We ran HISS on a substitutional O atom (O$_{Si}$) in diamond cubic silicon (net spin 0 μB at charge 0 and 1 μB at charge -1) (remark: it has rearranged away from the named sites; a lower electronic state was found; such values missed their lab check) and found that its vertical emission energy if radiative (electron capture at charge 0) is 0.20 eV, its vertical photoionization energy (electron release from charge -1) is 0.56 eV, its vertical emission energy if radiative (hole capture at charge -1) is 0.87 eV and its vertical photoionization energy (hole release from charge 0) is 1.22 eV. We ran HISS on the H–vacancy complex (H$_{i}$–V$_{O}$) in ordered Hf$_{0.5}$Zr$_{0.5}$O$_2$ [Pc, monoclinic] (on the O site with 1 Hf + 2 Zr neighbours at a mean 2.11 Å, net spin 0 μB at charge +1 and 1 μB at charge 0) (remark: one charge is never the lowest (negative U); the host also self-traps holes; such values missed their lab check) and found that its vertical emission energy if radiative (hole capture at charge 0) is 4.60 eV.